| formula | system | functional | result |
|---|---|---|---|
| third transition state of the Zr-O cleavage reaction in the aqueous etching of ZrO2 by H3PO4 (modeled with the Zr(OH)3-OZr(OH)3 cluster) | 2 further explicit waters, etchant at 1 mol/L, a path on which the metal first binds the new group; at this point: Zr-O forms | ωB97M-V/SMD//B3LYP-D4 | Zr-O WBO (bond to leaving group) 0.51; intrinsic atomic orbital (IAO) charge on the Zr center 1.79 e; IAO charge on the leaving O -0.81 e; WBI of the forming Zr–O bond 0.07 |
| TS for Zr-O bond rupture in Zr(OH)3-OZr(OH)3 (cluster model of ZrO2) by aqueous OH⁻ | 1 further explicit water, etchant at 1 mol/L, hydrolysis; at this point: Zr-O breaks | ωB97M-V/SMD//B3LYP-D4 | Zr-O WBO (bond to leaving group) 0.05; intrinsic atomic orbital (IAO) charge on the Zr center 1.80 e; IAO charge on the leaving O -0.89 e |
| third transition state (TS3) on the pathway in which HF2⁻ attacks Zr(OH)3-OZr(OH)3 (a cluster representing ZrO2) in water and cleaves its Zr–O bond | 3 further explicit waters, etchant at 1 mol/L, a path on which the metal first binds the new group; at this point: Zr-O forms and Zr-O breaks | ωB97M-V/SMD//B3LYP-D4 | Zr-O WBO (bond to leaving group) 0.09; intrinsic atomic orbital (IAO) charge on the Zr center 1.78 e; IAO charge on the leaving O -0.86 e; WBI of the forming Zr–O bond 0.27 |